DFT results

Crystal & System & Method & Remark & Carbon 1s ionisation energy referred to the adsorbate-free surface's vacuum level after calibration against a single measured line [eV] \\
\hline
hydroxylated α-cristobalite SiO$_2$(101) (single silanols, 4.9 OH/nm²) & C atom (bonded to 3 H and O; one of 3 alike) of intact adsorbed Al(OMe)3, surface coverage 0.61 nm⁻² & PBEsol ΔSCF on r²SCAN+rVV10 geometries & its lab check passed, but had no case like this & 291.74 \\